## gas-phase reaction Si(CH3)2(N(CH3)2)2 + Si(OCH3)(OSiH3)3 → Si(CH3)2(OCH3)(N(CH3)2) + Si(OSiH3)3(N(CH3)2), second reactant: a molecular model of a methoxy group; surface modeled: silica
PW6B95-D3(BJ)//ωB97X-D3(BJ) results
remark: not checked against measurements
reaction enthalpy at 298 K: -5.9 kJ/mol

## the gas-phase reaction Hf(CH3)2Cp2 + SiH(OSiH3)3 → HfH(CH3)Cp2 + Si(CH3)(OSiH3)3, second reactant: a molecular model of a hydride; surface modeled: silica
ωB97M-V//ωB97X-D3(BJ) results
remark: not checked against measurements
reaction enthalpy at 298 K: -30.4 kJ/mol
Gibbs energy of reaction at 100 °C and 1 bar: -32.8 kJ/mol
Gibbs energy of reaction at 200 °C and 1 bar: -33.5 kJ/mol
Gibbs energy of reaction at 300 °C and 1 bar: -34.1 kJ/mol
Gibbs energy of reaction at 400 °C and 1 bar: -34.7 kJ/mol

## the gas-phase ligand exchange WO2Cl2 + AlH3 → WH(O)2Cl + AlH2Cl
ωB97M-V//ωB97X-D3(BJ) results
remark: not checked against measurements
reaction enthalpy at 298 K: -40.7 kJ/mol
Gibbs energy of reaction at 100 °C and 1 bar: -49.3 kJ/mol
Gibbs energy of reaction at 200 °C and 1 bar: -51.6 kJ/mol
Gibbs energy of reaction at 300 °C and 1 bar: -53.9 kJ/mol
Gibbs energy of reaction at 400 °C and 1 bar: -56.2 kJ/mol

## the gas-phase protolysis Ga(CH3)3 + N2H4 → Ga(NH2NH)(CH3)2 + CH4
r2SCAN-D4//ωB97X-D3(BJ) results
reaction enthalpy at 298 K: -70.9 kJ/mol

## the gas-phase ligand exchange TiI4 + SiH(CH3)3 → TiHI3 + SiI(CH3)3
r2SCAN-D4//ωB97X-D3(BJ) results
remark: not checked against measurements
reaction enthalpy at 298 K: 81.9 kJ/mol

## ligand-exchange pathway from WOCl4 + AlH3 to WH(O)Cl3 + AlH2Cl in the gas phase
ωB97M-V//ωB97X-D3(BJ) results
remark: not checked against measurements
reaction enthalpy at 298 K: -92.7 kJ/mol
Gibbs energy of reaction at 100 °C and 1 bar: -104.8 kJ/mol
Gibbs energy of reaction at 200 °C and 1 bar: -108.0 kJ/mol
Gibbs energy of reaction at 300 °C and 1 bar: -111.3 kJ/mol
Gibbs energy of reaction at 400 °C and 1 bar: -114.5 kJ/mol

## gas-phase reaction Ge(nBu)Cl3 → GeHCl3 + C4H8, C4H8: 1-butene
r2SCAN-D4//PBE0-D3(BJ) results
remark: not checked against measurements
reaction enthalpy at 298 K: 137.0 kJ/mol

## gas-phase reaction FeCp2 + H2O → FeCp(OH) + CpH
PBE0-D3(BJ) results
remark: not checked against measurements
reaction enthalpy at 298 K: 101.3 kJ/mol
reaction entropy at 298 K and 1 bar: 97 J/(mol K)

## the gas-phase reaction Sc(MeCp)3 → Sc(cyclo[C(CH2)CHCHCHCH])(MeCp) + MeCpH, MeCpH: 1-methylcyclopentadiene
RPBE//PBE0-D3(BJ) results
remark: not checked against measurements
reaction enthalpy at 298 K: 112.1 kJ/mol

## the gas-phase reaction PH2(NHtBu) → PH2(NH2) + Me2C=CH2
CCSD(T)//PBE0-D3(BJ) results
remark: not checked against measurements
reaction enthalpy at 298 K: 71.5 kJ/mol

## the gas-phase oxidative addition Ru(CH3)Cp(CO) + NH3 → RuH(CH3)(NH2)Cp(CO)
r2SCAN-D4//ωB97X-D3(BJ) results
remark: the same calculation in ωB97M-V missed its lab check on transition metals' reaction enthalpies; a species has a lower, rearranged form
reaction enthalpy at 298 K: -6.5 kJ/mol

## gas-phase reaction ZrCl3(NEt2) → ZrHCl3 + EtN=CHMe
ωB97M-V//PBE0-D3(BJ) results
remark: not checked against measurements
reaction enthalpy at 298 K: 212.5 kJ/mol
Gibbs energy of reaction at 298 K and 1 bar: 160 kJ/mol
Gibbs energy of reaction at 500 K and 1 bar: 121 kJ/mol
Gibbs energy of reaction at 700 K and 1 bar: 81 kJ/mol

## gas-phase reaction AlH(CH3)Cl → Al(CH2)Cl + H2
rev-vdW-DF2//PBE0-D3(BJ) results
remark: not checked against measurements
reaction enthalpy at 298 K: 273.1 kJ/mol

## gas-phase reaction CH2CHCHCHCCH → CHCCHCHCCH + H2
PBE0-D3(BJ) results
remark: not checked against measurements
reaction enthalpy at 298 K: 204.7 kJ/mol
reaction entropy at 298 K and 1 bar: 120 J/(mol K)

## the gas-phase reaction Ru(cymene)(chd) → Ru(cyclo[C(CH3)CHCHC(CHCH3)CHCH])(chd) + CH3, chd: 1,3-cyclohexadiene, cymene: p-cymene
PBE0-D3(BJ) results
remark: not checked against measurements
reaction enthalpy at 298 K: 316.4 kJ/mol
reaction entropy at 298 K and 1 bar: 182 J/(mol K)

## gas-phase reaction SiCl4 + H2S → SiCl3(SH) + HCl
PBE0-D3(BJ) results
remark: not checked against measurements
reaction enthalpy at 298 K: 28.1 kJ/mol
reaction entropy at 298 K and 1 bar: 14 J/(mol K)

## gas-phase reaction BMe2Et → BHMe2 + C2H4
r2SCAN-D4//PBE0-D3(BJ) results
remark: not checked against measurements
reaction enthalpy at 298 K: 144.7 kJ/mol

## gas-phase reaction MoOF4 + SiH3OSiOSiH3 → MoO(SiF(OSiH3)2)F3, second reactant: a molecular model of a twofold Si, which is a silylene; surface modeled: silica
PBE0-D3(BJ)//ωB97X-D3(BJ) results
remark: not checked against measurements
reaction enthalpy at 298 K: -209.1 kJ/mol

## gas-phase silylation Ir(acac)(CO)2 + SiH4 → Ir(SiH3)(CO)2 + Hacac, Hacac: acetylacetone (enol), acac: acetylacetonate
PW6B95-D3(BJ)//ωB97X-D3(BJ) results
remark: not checked against measurements
reaction enthalpy at 298 K: 124.7 kJ/mol

## gas-phase reaction Sc(OEt)3 → ScH(OEt)2 + MeCHO
PBE0-D3(BJ) results
remark: not checked against measurements
reaction enthalpy at 298 K: 246.5 kJ/mol
reaction entropy at 298 K and 1 bar: 148 J/(mol K)

## gas-phase reaction Al(N(CH3)2)2(acac) → Al(N(CH3)2)(acac) + N(CH3)2, acac: acetylacetonate
rev-vdW-DF2//PBE0-D3(BJ) results
remark: not checked against measurements
reaction enthalpy at 298 K: 349.4 kJ/mol

## gas-phase reaction Al(CH3CH(CH3)O)Cl2 → AlHCl2 + CH3C(CH3)O
optB88-vdW//PBE0-D3(BJ) results
remark: not checked against measurements
reaction enthalpy at 298 K: 164.0 kJ/mol

## gas-phase reaction AlBr2I → AlBrI + Br
optB88-vdW//PBE0-D3(BJ) results
remark: not checked against measurements
reaction enthalpy at 298 K: 379.5 kJ/mol

## addition MoO2I2(g) + H2(g) → Mo(OH)2I2(g)
PW6B95-D3(BJ)//ωB97X-D3(BJ) results
remark: not checked against measurements
reaction enthalpy at 298 K: 2.0 kJ/mol

## gas-phase reaction ZnMe(StBu) → ZnMe(SH) + Me2C=CH2
CCSD(T)//PBE0-D3(BJ) results
remark: not checked against measurements
reaction enthalpy at 298 K: 67.4 kJ/mol

## gas-phase insertion pathway from GeH4 + SiH2 to GeH3SiH3
PBE0-D3(BJ)//ωB97X-D3(BJ) results
reaction enthalpy at 298 K: -258.5 kJ/mol

## gas-phase reaction SiI3N(CH3)2 → SiIN(CH3)2 + I2
PBE0-D3(BJ) results
remark: not checked against measurements
reaction enthalpy at 298 K: 275.1 kJ/mol
reaction entropy at 298 K and 1 bar: 157 J/(mol K)

## the gas-phase reaction Ti(OMe)3(OEt) → TiH(OMe)3 + MeCHO
r2SCAN-D4//PBE0-D3(BJ) results
remark: not checked against measurements
reaction enthalpy at 298 K: 220.5 kJ/mol

## gas-phase reaction HCl + Si(OH)3(Si(OH)3) → SiH(OH)3 + SiCl(OH)3, second reactant: a molecular model of an oxygen vacancy, which is an Si-Si bond; surface modeled: silica
ωB97M-V//ωB97X-D3(BJ) results
remark: not checked against measurements
reaction enthalpy at 298 K: -124.9 kJ/mol
Gibbs energy of reaction at 100 °C and 1 bar: -138.7 kJ/mol
Gibbs energy of reaction at 200 °C and 1 bar: -142.9 kJ/mol
Gibbs energy of reaction at 300 °C and 1 bar: -146.9 kJ/mol
Gibbs energy of reaction at 400 °C and 1 bar: -151.0 kJ/mol

## gas-phase reaction Lu(OEt)3 → Lu(OH)(OEt)2 + C2H4
ωB97M(2)//PBE0-D3(BJ) results
remark: not checked against measurements
reaction enthalpy at 298 K: 59.0 kJ/mol

## gas-phase oxidative addition CuCp + Si2H6 → Cu(SiH3)2Cp
r2SCAN-D4//ωB97X-D3(BJ) results
remark: the same calculation in ωB97M-V missed its lab check on transition metals' reaction enthalpies; the bond is only partly broken in the product
reaction enthalpy at 298 K: -168.9 kJ/mol

## the gas-phase reaction InMe2(OtBu) → InMe2(OH) + Me2C=CH2
CCSD(T)//PBE0-D3(BJ) results
remark: not checked against measurements
reaction enthalpy at 298 K: 59.5 kJ/mol